1. V_O containing one H in amorphous In_1Ga_1Zn_4O_x, site-averaged value: DD-PBE0 + transition-state theory with r2SCAN prefactors (remark: a learned potential made the glass; not checked against measurements; in r2SCAN it would probably ionise first at some sites) log10 of the lowest-barrier hop's rate per second (charge +1, from H on metal to a hydroxyl, at 100 °C) -4.3, log10 of the lowest-barrier hop's rate per second (charge +1, from H on metal to a hydroxyl, at 250 °C) 0.7, log10 of the lowest-barrier hop's rate per second (charge +1, from H on metal to a hydroxyl, at 400 °C) 3.5
2. an O vacancy holding one H in amorphous InGaZnO4, mean over sites: HSE06 + transition-state theory with r2SCAN prefactors (remark: a learned potential made the glass; not checked against measurements; in r2SCAN it would probably ionise first at some sites) log10 of the lowest-barrier hop's rate per second (charge +1, from H on metal to a hydroxyl, at 100 °C) -3.5, log10 of the lowest-barrier hop's rate per second (charge +1, from H on metal to a hydroxyl, at 250 °C) 1.2, log10 of the lowest-barrier hop's rate per second (charge +1, from H on metal to a hydroxyl, at 400 °C) 3.9
3. single H trapped at an O vacancy in amorphous In–Zn–O with an In:Zn cation ratio of 5:1, site-averaged value: DD-PBE0 + transition-state theory with r2SCAN prefactors (remark: a learned potential made the glass; not checked against measurements; in r2SCAN it would probably ionise first at some sites) log10 of the lowest-barrier hop's rate per second (charge +1, from H on metal to a hydroxyl, at 100 °C) -1.4, log10 of the lowest-barrier hop's rate per second (charge +1, from H on metal to a hydroxyl, at 250 °C) 2.8, log10 of the lowest-barrier hop's rate per second (charge +1, from H on metal to a hydroxyl, at 400 °C) 5.1
4. single H trapped at an O vacancy in amorphous In–Zn–O with an In:Zn cation ratio of 2:1, site-averaged value: HSE06 (relaxed in HSE06) + transition-state theory with r2SCAN prefactors (remark: a learned potential made the glass; not checked against measurements; in r2SCAN it would probably ionise first at some sites) log10 of the lowest-barrier hop's rate per second (charge +1, H moves among the metals, at 100 °C) -2.8, log10 of the lowest-barrier hop's rate per second (charge +1, H moves among the metals, at 250 °C) 1.9, log10 of the lowest-barrier hop's rate per second (charge +1, H moves among the metals, at 400 °C) 4.4
5. H interstitial in amorphous Ga-Zn-O (Ga:Zn = 5:1), site-averaged value: r2SCAN + transition-state theory (remark: a learned potential made the glass; not checked against measurements) log10 of the lowest-barrier hop's rate per second (charge +1, the proton moves to another O, at 100 °C) 5.1, log10 of the lowest-barrier hop's rate per second (charge +1, the proton moves to another O, at 250 °C) 7.4, log10 of the lowest-barrier hop's rate per second (charge +1, the proton moves to another O, at 400 °C) 8.6
6. O vacancy holding two H in amorphous In-Ga-Zn oxide (In:Ga:Zn = 1:4:1), site-averaged value: HISS + transition-state theory with r2SCAN prefactors (remark: a learned potential made the glass; not checked against measurements) log10 of the lowest-barrier hop's rate per second (charge 0, from two H on metals to one H on metal and a hydroxyl, at 100 °C) -3.6, log10 of the lowest-barrier hop's rate per second (charge 0, from two H on metals to one H on metal and a hydroxyl, at 250 °C) 1.2, log10 of the lowest-barrier hop's rate per second (charge 0, from two H on metals to one H on metal and a hydroxyl, at 400 °C) 3.9
7. H at an interstitial site in amorphous In-Ga-Zn oxide (In:Ga:Zn = 3:1:1 at. ratio), site-averaged value: r2SCAN + transition-state theory (remark: a learned potential made the glass; not checked against measurements) log10 of the lowest-barrier hop's rate per second (charge +1, the proton moves to another O, at 100 °C) 6.1, log10 of the lowest-barrier hop's rate per second (charge +1, the proton moves to another O, at 250 °C) 8.0, log10 of the lowest-barrier hop's rate per second (charge +1, the proton moves to another O, at 400 °C) 9.1
8. interstitial molecular H2 in amorphous gallium zinc oxide (Ga:Zn = 2:1), void-adjacent site average: DD-PBE0 + transition-state theory with r2SCAN prefactors (remark: a learned potential made the glass; not checked against measurements) log10 of the lowest-barrier hop's rate per second (charge 0, from H2 to one H on metal and a hydroxyl, at 100 °C) 1.5, log10 of the lowest-barrier hop's rate per second (charge 0, from H2 to one H on metal and a hydroxyl, at 250 °C) 4.4, log10 of the lowest-barrier hop's rate per second (charge 0, from H2 to one H on metal and a hydroxyl, at 400 °C) 6.0